Computed values

Q: What does rev-vdW-DF2//r²SCAN+rVV10 give for the removal of one surface atom as Ag(g) on initially bare Ag(100), after adsorbing 9.0 Cl per nm² (1.33 nm² cell) (remark: not checked against measurements; a rebuilt layer, which a real surface needn't reach; an upper bound)?
A: The removal energy (at the easiest site found, with any ligands taken from the surface) is 2.76 eV.

Q: What does RPBE//r²SCAN+rVV10 give for the removal of one surface atom as TiBr4(g) on Br-covered TiN(100) at a coverage of 16.8 Br atoms/nm², starting from the clean surface (0.71 nm² cell) (remark: not checked against measurements; a rebuilt layer, which a real surface needn't reach; an upper bound; the slab may be too thin)?
A: The removal energy (at the easiest site found, with any ligands taken from the surface) is -1.71 eV.

Q: What does RPBE//r²SCAN+rVV10 give for the removal of one surface atom as GeF2(g) on Ge(100)-p(2×2) + 9.4 F/nm², adsorbed on the bare buckled-dimer surface (1.28 nm² cell) (remark: not checked against measurements; a rebuilt layer, which a real surface needn't reach; an upper bound)?
A: The removal energy (at the easiest site found, with any ligands taken from the surface) is 0.34 eV.

Q: What does r²SCAN+rVV10 give for the removal of one surface atom as CF4(g) on 4H-SiC(0001), with one H on each top Si atom, after replacing 12.2 H per nm² by F (0.98 nm² cell) (remark: not checked against measurements; a rebuilt layer, which a real surface needn't reach; an upper bound; on the hexagonally stacked one of this polytype's two terraces)?
A: The removal energy (at the easiest site found, with any ligands taken from the surface) is 15.28 eV.

Task: estimate the rev-vdW-DF2//r²SCAN+rVV10 result for the removal of one surface atom as SiF(g) on Si(100)-(2×1), with one Cl on each dimer atom, after replacing 1.7 Cl per nm² by F (1.18 nm² cell) (remark: not checked against measurements; an upper bound).
Answer: removal energy (at the easiest site found, with any ligands taken from the surface) 5.64 eV

Task: estimate the r²SCAN+rVV10 result for the removal of one surface atom as Mo(g) on initially unpassivated molybdenum (110) surface with nitrogen adsorbed to an areal density of 7.2 atoms/nm² (0.84 nm² cell) (remark: not checked against measurements; an upper bound).
Answer: removal energy (at the easiest site found, with any ligands taken from the surface) 6.33 eV

Task: estimate the r²SCAN+rVV10 result for the removal of one surface atom as PtH(g) on initially unpassivated platinum (111) surface with hydrogen adsorbed to an areal density of 5.0 atoms/nm² (0.80 nm² cell) (remark: not checked against measurements; an upper bound; r2SCAN+rVV10's magnetism here may be an artefact).
Answer: removal energy (at the easiest site found, with any ligands taken from the surface) 6.47 eV

Q: What does r²SCAN+rVV10 give for the removal of one surface atom as AlO(g) on O-covered NiAl(110) at a coverage of 1.1 O atoms/nm², starting from the clean surface (0.92 nm² cell) (remark: not checked against measurements; an upper bound)?
A: The removal energy (at the easiest site found, with any ligands taken from the surface) is 7.01 eV.

Q: What does r²SCAN+rVV10 give for the removal of one surface atom as GeO(g) on Si0.5Ge0.5(100)-(2×1), with one H on each dimer atom, after adsorbing 6.5 O per nm² (1.23 nm² cell) (remark: not checked against measurements; a rebuilt layer, which a real surface needn't reach; an upper bound; one random arrangement of the alloy)?
A: The removal energy (at the easiest site found, with any ligands taken from the surface) is 4.63 eV.

Q: What does rev-vdW-DF2//r²SCAN+rVV10 give for the removal of one surface atom as GaCl3(g) on OH-terminated amorphous InGaZnO$_4$ (restructured, HCl uptake of 3.4 molecules nm⁻²) (1.16 nm² cell) (remark: not checked against measurements; a rebuilt layer, which a real surface needn't reach; an upper bound; one patch of a glass that a learned potential made)?
A: The removal energy (at the easiest site found, with any ligands taken from the surface) is 3.11 eV.

Task: estimate the r²SCAN+rVV10 result for the removal of one surface atom as H2O(g) on initially bare α-MoO3(010), after adsorbing 10.8 HF per nm² (1.29 nm² cell) (remark: not checked against measurements; a rebuilt layer, which a real surface needn't reach; an upper bound; the slab may be too thin).
Answer: removal energy (at the easiest site found, with any ligands taken from the surface) 0.86 eV

Q: What does r²SCAN+rVV10 give for the removal of one surface atom as H2O(g) on w-ZnO(10$\bar{1}$0) (wurtzite) following HF adsorption on the clean surface to θ = 8.9 nm⁻² (1.34 nm² cell) (remark: not checked against measurements; a rebuilt layer, which a real surface needn't reach; an upper bound)?
A: The removal energy (at the easiest site found, with any ligands taken from the surface) is 0.87 eV.

Task: estimate the RPBE//r²SCAN+rVV10 result for the removal of one surface atom as H2O(g) on initially clean amorphous HfO$_2$ after adsorption of 15.1 HF/nm² (1.20 nm² cell) (remark: not checked against measurements; a rebuilt layer, which a real surface needn't reach; an upper bound; one patch of a glass that a learned potential made).
Answer: removal energy (at the easiest site found, with any ligands taken from the surface) 0.44 eV

Task: estimate the rev-vdW-DF2//r²SCAN+rVV10 result for the removal of one surface atom as RuO4(g) on initially unpassivated ruthenium (0001) surface with oxygen adsorbed to an areal density of 5.3 atoms/nm² (0.76 nm² cell) (remark: not checked against measurements; an upper bound).
Answer: removal energy (at the easiest site found, with any ligands taken from the surface) 10.16 eV

Task: estimate the rev-vdW-DF2//r²SCAN+rVV10 result for the removal of one surface atom as AlH(g) on initially unpassivated aluminum (110) surface with hydrogen adsorbed to an areal density of 13.3 atoms/nm² (0.90 nm² cell) (remark: not checked against measurements; a rebuilt layer, which a real surface needn't reach; an upper bound).
Answer: removal energy (at the easiest site found, with any ligands taken from the surface) 2.88 eV

Task: estimate the r²SCAN+rVV10 result for the removal of one surface atom as NH3(g) on (0001) face of β-Si$_3$N$_4$ (6.0 NH$_2$ + 6.0 NH per nm²) after adsorption of 2.7 HCl per nm² (1.50 nm² cell) (remark: not checked against measurements; an upper bound).
Answer: removal energy (at the easiest site found, with any ligands taken from the surface) 1.13 eV

Task: estimate the RPBE//r²SCAN+rVV10 result for the removal of one surface atom as Cu(g) on initially unpassivated copper (111) surface with oxygen adsorbed to an areal density of 4.6 atoms/nm² (0.66 nm² cell) (remark: not checked against measurements; an upper bound).
Answer: removal energy (at the easiest site found, with any ligands taken from the surface) 3.78 eV

Task: estimate the r²SCAN+rVV10 result for the removal of one surface atom as H2O(g) on ($\bar{1}$11) surface of monoclinic ZrO$_2$, bare at first, then loaded with 5.3 HCl per nm² (1.33 nm² cell) (remark: not checked against measurements; a rebuilt layer, which a real surface needn't reach; an upper bound).
Answer: removal energy (at the easiest site found, with any ligands taken from the surface) 1.48 eV

Q: What does RPBE//r²SCAN+rVV10 give for the removal of one surface atom as GaF3(g) on rearranged form of fluorinated β-Ga2O3(010), with terminal F and bridging F, after replacing 2.2 O per nm² by 2 F each (1.37 nm² cell) (remark: not checked against measurements; a rebuilt layer, which a real surface needn't reach; an upper bound)?
A: The removal energy (at the easiest site found, with any ligands taken from the surface) is 1.49 eV.

Task: estimate the HSE06//r²SCAN+rVV10 result for the removal of one surface atom as TiF4(g) on fluorinated rutile-phase TiO$_2$(110) in a rearranged configuration with bridging and terminal fluorine, at an adsorbed HF loading of 1.7/nm² (1.15 nm² cell) (remark: not checked against measurements; a rebuilt layer, which a real surface needn't reach; an upper bound; sensitive to the slab's thickness).
Answer: removal energy (at the easiest site found, with any ligands taken from the surface) 1.62 eV

Task: estimate the rev-vdW-DF2//r²SCAN+rVV10 result for the removal of one surface atom as H2O(g) on hydroxylated bixbyite Y2O3(111), with 3.1 bridging OH per nm², after adsorbing 0.5 HF per nm² (1.94 nm² cell) (remark: not checked against measurements; an upper bound).
Answer: removal energy (at the easiest site found, with any ligands taken from the surface) 2.01 eV

Task: estimate the HSE06//r²SCAN+rVV10 result for the removal of one surface atom as AlF3(g) on AlN(0001) surface with 3/4 ML NH$_2$ and 1/4 ML NH$_3$ atop Al, after substitution of F for 3.0 NH$_2$ per nm² (1.00 nm² cell) (remark: not checked against measurements; an upper bound; the polar slab has an unscreened field).
Answer: removal energy (at the easiest site found, with any ligands taken from the surface) 8.05 eV

Q: What does rev-vdW-DF2//r²SCAN+rVV10 give for the removal of one surface atom as InF3(g) on (111)-oriented bixbyite In$_2$O$_3$ fluorinated to 3.4 bridging F per nm² and then covered with 2.3 adsorbed HF per nm² (1.78 nm² cell) (remark: not checked against measurements; a rebuilt layer, which a real surface needn't reach; an upper bound)?
A: The removal energy (at the easiest site found, with any ligands taken from the surface) is 4.00 eV.

Q: What does HSE06//r²SCAN+rVV10 give for the removal of one surface atom as CF(g) on F/diamond(100), coverage 7.9 F nm⁻², adsorbed on the clean 2×1 reconstruction with symmetric dimers (1.01 nm² cell) (remark: not checked against measurements; an upper bound; r2SCAN+rVV10's magnetism here may be an artefact)?
A: The removal energy (at the easiest site found, with any ligands taken from the surface) is 8.67 eV.

Q: What does RPBE//r²SCAN+rVV10 give for the removal of one surface atom as H2O(g) on free-OH-terminated a-SiO$_2$ with 5.5 HF/nm² adsorbed (rearranged structure) (1.45 nm² cell) (remark: not checked against measurements; a rebuilt layer, which a real surface needn't reach; an upper bound; one patch of a glass that a learned potential made)?
A: The removal energy (at the easiest site found, with any ligands taken from the surface) is -0.11 eV.

Q: What does rev-vdW-DF2//r²SCAN+rVV10 give for the removal of one surface atom as IrCl2(g) on initially unpassivated iridium (111) surface with chlorine adsorbed to an areal density of 15.7 atoms/nm² (0.76 nm² cell) (remark: not checked against measurements; a rebuilt layer, which a real surface needn't reach; an upper bound)?
A: The removal energy (at the easiest site found, with any ligands taken from the surface) is 3.37 eV.

Task: estimate the HSE06//r²SCAN+rVV10 result for the removal of one surface atom as InCl3(g) on initially bare InP(110), after adsorbing 4.1 HCl per nm² (1.47 nm² cell) (remark: not checked against measurements; an upper bound).
Answer: removal energy (at the easiest site found, with any ligands taken from the surface) 3.60 eV

Task: estimate the r²SCAN+rVV10 result for the removal of one surface atom as Ni(g) on (010) surface of NiSi (indexed in Pnma with b as the shortest axis), initially clean, following adsorption of 10.6 bromine atoms per nm² (1.13 nm² cell) (remark: not checked against measurements; a rebuilt layer, which a real surface needn't reach; an upper bound; the starting surface has a lower form).
Answer: removal energy (at the easiest site found, with any ligands taken from the surface) 5.55 eV

Task: estimate the r²SCAN+rVV10 result for the removal of one surface atom as AlBr3(g) on Br-covered RuAl(110) at a coverage of 4.0 Br atoms/nm², starting from the clean surface (1.00 nm² cell) (remark: not checked against measurements; an upper bound; r2SCAN+rVV10's magnetism here may be an artefact).
Answer: removal energy (at the easiest site found, with any ligands taken from the surface) 5.72 eV

Q: What does RPBE//r²SCAN+rVV10 give for the removal of one surface atom as NH3(g) on initially bare GaN(10-10), after adsorbing 9.1 HF per nm² (0.99 nm² cell) (remark: not checked against measurements; a rebuilt layer, which a real surface needn't reach; an upper bound)?
A: The removal energy (at the easiest site found, with any ligands taken from the surface) is 1.34 eV.

Task: estimate the r²SCAN+rVV10 result for the removal of one surface atom as AuBr3(g) on initially bare Au(100), after adsorbing 17.8 Br per nm² (1.34 nm² cell) (remark: not checked against measurements; a rebuilt layer, which a real surface needn't reach; an upper bound).
Answer: removal energy (at the easiest site found, with any ligands taken from the surface) 1.90 eV

Task: estimate the r²SCAN+rVV10 result for the removal of one surface atom as Pd(g) on initially unpassivated palladium (111) surface with hydrogen adsorbed to an areal density of 7.6 atoms/nm² (0.79 nm² cell) (remark: not checked against measurements; an upper bound; its electronic state is in doubt; r2SCAN+rVV10's magnetism here may be an artefact).
Answer: removal energy (at the easiest site found, with any ligands taken from the surface) 5.49 eV